DFT results

According to r2SCAN+rVV10, Rb2Sb3 (Fmmm) has a number of electrons in occupied 4p states per Rb atom of 6.0, an occupied Rb 4p band centre relative to the VBM of -12.17 eV, a number of electrons in occupied 5s states per Sb atom of 1.7, an occupied Sb 5s band centre relative to the VBM of -9.12 eV, a number of electrons in occupied 5p states per Sb atom of 3.7 and an occupied Sb 5p band centre relative to the VBM of -2.36 eV.

According to DFT (r2SCAN), Ba2Ag3ZnIn4 (P-4m2) has a number of electrons in occupied 5s states per In atom of 1.5, an In 5s-band center vs. EF (occupied states) of -5.33 eV, a number of electrons in occupied 5p states per In atom of 2.6 and an In 5p-band center vs. EF (occupied states) of -2.06 eV.

At the DFT (r2SCAN) level, Ti2TaZn2 (I4/mmm) shows a number of electrons in occupied 3d states per Ti atom of 3.0, a Ti 3d-band center vs. EF (occupied states) of -1.41 eV, a number of electrons in occupied 5d states per Ta atom of 4.1, a Ta 5d-band center vs. EF (occupied states) of -1.75 eV, a number of electrons in occupied 3d states per Zn atom of 10 and a Zn 3d-band center vs. EF (occupied states) of -7.62 eV.

According to DFT (r2SCAN), BaMgRhGa2 (P4/mmm) has a number of electrons in occupied 4p states per Ga atom of 2.4 and a Ga 4p-band center vs. EF (occupied states) of -2.47 eV.

According to r2SCAN+rVV10, C13H18N4O2S (P-1) has a number of electrons in occupied 2p states per N atom of 3.4, an occupied N 2p band centre relative to the VBM of -4.77 eV, a number of electrons in occupied 3p states per S atom of 4.4 and an occupied S 3p band centre relative to the VBM of -1.22 eV.

According to DFT (r2SCAN), SrRh2Al2 (P4/nmm) has a number of electrons in occupied 4d states per Rh atom of 8.7, a Rh 4d-band center vs. EF (occupied states) of -2.44 eV, a number of electrons in occupied 3p states per Al atom of 2.0 and an Al 3p-band center vs. EF (occupied states) of -2.87 eV.

At the r2SCAN+rVV10 level, C18H10N2S2 (Pmn21) shows a number of electrons in occupied 2p states per C atom of 2.8, an occupied C 2p band centre relative to the VBM of -5.27 eV, a number of electrons in occupied 1s states per H atom of 0.7, an occupied H 1s band centre relative to the VBM of -6.14 eV, a number of electrons in occupied 2p states per N atom of 3.5 and an occupied N 2p band centre relative to the VBM of -3.80 eV.

At the DFT (r2SCAN) level, Y3Au2In3 (P-62m) shows a number of electrons in occupied 5p states per In atom of 2.3 and an In 5p-band center vs. EF (occupied states) of -2.45 eV.

According to DFT (r2SCAN), Ba3Al4O9 (P-1) has a number of electrons in occupied 5p states per Ba atom of 5.9, an occupied Ba 5p band centre relative to the VBM of -10.27 eV, a number of electrons in occupied 3p states per Al atom of 0.7, an occupied Al 3p band centre relative to the VBM of -2.85 eV, a number of electrons in occupied 2p states per O atom of 5.3 and an occupied O 2p band centre relative to the VBM of -1.74 eV.

According to DFT (r2SCAN), GaSb3(PO4)6 (R3) has a number of electrons in occupied 5p states per Sb atom of 1.1, an occupied Sb 5p band centre relative to the VBM of -6.89 eV, a number of electrons in occupied 3p states per P atom of 1.1, an occupied P 3p band centre relative to the VBM of -5.30 eV, a number of electrons in occupied 2p states per O atom of 5.0 and an occupied O 2p band centre relative to the VBM of -2.92 eV.

According to DFT (r2SCAN), La7In3N2 (Cmmm) has a number of electrons in occupied 5d states per La atom of 1.9, a La 5d-band center vs. EF (occupied states) of -1.71 eV, a number of electrons in occupied 4f states per La atom of 0.2, a La 4f-band center vs. EF (occupied states) of -1.82 eV, a number of electrons in occupied 5s states per In atom of 1.2 and an In 5s-band center vs. EF (occupied states) of -5.27 eV.

At the r2SCAN+rVV10 level, HgAs2 (C2/m) shows a number of electrons in occupied 5d states per Hg atom of 9.9, a Hg 5d-band center vs. EF (occupied states) of -7.51 eV, a number of electrons in occupied 4s states per As atom of 1.8, an As 4s-band center vs. EF (occupied states) of -10.92 eV, a number of electrons in occupied 4p states per As atom of 3.5 and an As 4p-band center vs. EF (occupied states) of -3.53 eV.

At the DFT (r2SCAN) level, C-type InP3O9 shows a number of electrons in occupied 2p states per O atom of 5.0 and an occupied O 2p band centre relative to the VBM of -2.72 eV.

At the DFT (r2SCAN) level, Mg2ZnO3 (Cmc21) shows a number of electrons in occupied 3d states per Zn atom of 9.9, an occupied Zn 3d band centre relative to the VBM of -3.88 eV, a number of electrons in occupied 2p states per O atom of 5.5 and an occupied O 2p band centre relative to the VBM of -1.84 eV.

At the DFT (r2SCAN) level, Ti2Pd3 (Cmcm) shows a number of electrons in occupied 3d states per Ti atom of 2.7, a Ti 3d-band center vs. EF (occupied states) of -2.23 eV, a number of electrons in occupied 4d states per Pd atom of 9.2 and a Pd 4d-band center vs. EF (occupied states) of -3.71 eV.

According to DFT (r2SCAN), CsCOF3 (P21/c) has a number of electrons in occupied 5p states per Cs atom of 6.0, an occupied Cs 5p band centre relative to the VBM of -5.05 eV, a number of electrons in occupied 2p states per C atom of 1.3, an occupied C 2p band centre relative to the VBM of -6.62 eV, a number of electrons in occupied 2p states per O atom of 4.8 and an occupied O 2p band centre relative to the VBM of -1.36 eV.

At the DFT (r2SCAN) level, BaAg2AuZn (Imm2) shows a number of electrons in occupied 3d states per Zn atom of 10 and a Zn 3d-band center vs. EF (occupied states) of -7.50 eV.

At the r2SCAN+rVV10 level, Rb6CdBr8 (Fm-3m) shows a number of electrons in occupied 4p states per Rb atom of 6.0, an occupied Rb 4p band centre relative to the VBM of -8.86 eV, a number of electrons in occupied 4d states per Cd atom of 10, an occupied Cd 4d band centre relative to the VBM of -6.50 eV, a number of electrons in occupied 4p states per Br atom of 5.8 and an occupied Br 4p band centre relative to the VBM of -0.60 eV.

At the DFT (r2SCAN) level, Hf6PtAs2 (P-62m) shows a number of electrons in occupied 4p states per As atom of 3.7 and an As 4p-band center vs. EF (occupied states) of -4.23 eV.

According to r2SCAN+U, MnPuF6·3H2O (Cc) has a number of electrons in occupied 2p states per O atom of 5.0, an occupied O 2p band centre relative to the VBM of -5.16 eV, a number of electrons in occupied 1s states per H atom of 0.3, an occupied H 1s band centre relative to the VBM of -8.09 eV, a number of electrons in occupied 2p states per F atom of 5.6 and an occupied F 2p band centre relative to the VBM of -4.19 eV.

According to r2SCAN+rVV10, C10H11BrO2 (P21) has a number of electrons in occupied 2p states per C atom of 2.8, an occupied C 2p band centre relative to the VBM of -4.75 eV, a number of electrons in occupied 1s states per H atom of 0.7, an occupied H 1s band centre relative to the VBM of -5.02 eV, a number of electrons in occupied 2p states per O atom of 4.5 and an occupied O 2p band centre relative to the VBM of -3.79 eV.

At the r2SCAN+rVV10 level, C12H9AuCl3N3 (P-1) shows a number of electrons in occupied 5d states per Au atom of 9.0, an occupied Au 5d band centre relative to the VBM of -4.42 eV, a number of electrons in occupied 2p states per C atom of 2.7, an occupied C 2p band centre relative to the VBM of -5.32 eV, a number of electrons in occupied 2p states per N atom of 3.2 and an occupied N 2p band centre relative to the VBM of -5.96 eV.

At the r2SCAN+U level, MgCoCm2O6 (P21/c) shows a number of electrons in occupied 2p states per O atom of 5.0 and an occupied O 2p band centre relative to the VBM of -2.82 eV.

According to DFT (r2SCAN), NbFeSb (F-43m) has a number of electrons in occupied 4d states per Nb atom of 4.3, an occupied Nb 4d band centre relative to the VBM of -2.20 eV, a number of electrons in occupied 3d states per Fe atom of 7.1, an occupied Fe 3d band centre relative to the VBM of -1.32 eV, a number of electrons in occupied 5s states per Sb atom of 1.4 and an occupied Sb 5s band centre relative to the VBM of -10.24 eV.